When the (V<sub>N</sub>–As<sub>N</sub>) defect complex in GaN (charge 0, spin 1/2, about Cs symmetry, nucleus: Ga with 4 N at 1.92 to 1.94 Å, 6.19 Å from the atom with the most spin) is calculated with PBEsol on HSE06 geometries, the quadrupole coupling eQVzz/h of ⁶⁹Ga is 3.59 MHz and the net spin on the atom (in its Voronoi cell) is 0.011 electrons.
When the (N<sub>O</sub>–Li<sub>Zn</sub>) defect complex in ZnGaInO<sub>4</sub> (P2/m, No. 10) (Ga and Zn ordered in rows, charge +1, spin 1/2, on the O site with 2 Ga and 2 Zn at a mean 2.03 Å, about C1 symmetry, nucleus: Ga with 3 O at 1.82 to 1.84 Å and 1 N at 1.90 Å, 1.9 Å from the atom with the most spin) is calculated with hybrid DFT (HSE06) (remark: this charge is never the stable one), the quadrupole coupling eQVzz/h of ⁶⁹Ga is 12.9 MHz, the field-gradient asymmetry η is 0.68, the net spin on the atom (in its Voronoi cell) is 0.001 electrons, the net s spin on the atom (in its PAW sphere) is -0.003 electrons, the net p spin on the atom (in its PAW sphere) is -0.003 electrons and the net d spin on the atom (in its PAW sphere) is 0.005 electrons.
When C on O's site in β-Ga2O3 (C2/m) (charge +1, spin 1/2, on the O site with 3 Ga at a mean 1.87 Å, about Cs symmetry, nucleus: Ga with 3 O at 1.83 to 1.91 Å and 1 C at 1.97 Å, 1.97 Å from the atom with the most spin, mean of 2 alike) is calculated with r²SCAN on HSE06 geometries (remark: this charge is never the stable one), the quadrupole coupling eQVzz/h of ⁶⁹Ga is -32.5 MHz and the net spin on the atom (in its Voronoi cell) is 0.013 electrons.